Simulation summary

aqueous-phase [Ta(C3H7NO2)(OH)5], octahedral, singlet, ligand bound by 1 carboxyl O, protonated at amine N; ligand, in any protonation state: β-alaninate
functional: B3LYP-D4/C-PCM with no outer waters
O-H bond distance (most positive H): 0.969 angstrom
zero-point vibrational energy: 462.7 kJ mol⁻¹
co-ordination number of the tantalum centre: 6

a-SiO2 with 4.1 F atoms/nm², etch step (*O)SiF3 + HF(g) + NH3(g) → *OH + NH3(g) + SiF4(g) (HF breaking the last Si-O back bond, with NH3 as the proton's relay; once the site has reacted with 1 HF), four-coordinate Si site, Si-F = 1.56/1.57/1.57 Å and Si-O = 1.61 Å in the initial state, 1.61 Å bond dissociates, 1.45 nm² periodic cell
functional: HSE06-D3(BJ)//r2SCAN+rVV10 with a CCSD(T) cluster correction
remark: r2SCAN+rVV10 missed its lab check on barriers; a barrierless path may exist; a higher saddle may lie on the way; one patch of a glass that a learned potential made; one site of one small amorphous model; the saddle covers only a later part of the step; the saddle covers only part of the step; the surface is metastable, as it has a lower form
ΔE‡_rev (adsorbed products → TS): 0.23 eV

gas-phase reaction ZnCl(OSiH3) → Zn(OSiH3) + Cl
functional: a collision-limit estimate on ωB97M(2)//PBE0-D3(BJ)
remark: not checked against measurements
log10 of the upper limit to the high-pressure-limit rate constant (s⁻¹) at 200 °C: -30.8
log10 of the upper limit to the high-pressure-limit rate constant (s⁻¹) at 300 °C: -22.5
log10 of the upper limit to the high-pressure-limit rate constant (s⁻¹) at 400 °C: -16.7

excess Cu atom in non-crystalline La2Si2O7, q = +1, mean over supercells
functional: r2SCAN
remark: not checked against measurements; a learned potential made the glass; a lower path may be missing
diffusion barrier for 10 Å of travel starting at the global-minimum site: 1.63 eV

isolated neutral Y–Cd diatomic system, energies in the center-of-mass system, collision at zero impact parameter, lowest state found
functional: scalar-relativistic ωB97M-V
remark: not checked against measurements
minimum approach distance at an energy of 1000 eV: 0.688 angstrom
minimum approach distance at an energy of 3000 eV: 0.4842 angstrom

one Re atom on free-standing graphene with a six-atom hole (one ring) whose 6 rim atoms each carry one F, at the transition state for passing through
functional: r2SCAN+rVV10
ΔE_def(sheet): 2.46 eV

clean Ir(111) surface, O atom (in C4CrO4; bonded to C; O-C 1.15 Å; one of 3 alike) of reacted Cr(CO)6 (split into C4CrO4 (on Ir) and 2 × CO (on Ir)), θ = 0.98 nm⁻²
functional: r2SCAN on r2SCAN+rVV10 geometries
remark: other products may be lower
Bader atomic charge q(O) in the electronic ground state: -1.15 e
final-state partial charge on O from Bader analysis, including the charge of the core hole: -0.73 e
number of electrons gained by the adsorbate on core-hole formation from Bader analysis, which overestimates the charge transfer: 0.88
CLS_max − CLS_min for O 1s over like atoms (initial state): 0.37 eV

the gas-phase dissociative ionization e⁻ + tBuNH2 → CH3C(CH2)(CH3)NH2 + H⁺ + 2 e⁻, parent molecule: tert-butylamine
functional: CCSD(T)//ωB97X-D3(BJ)
thermochemical onset at 0 K: 17.92 eV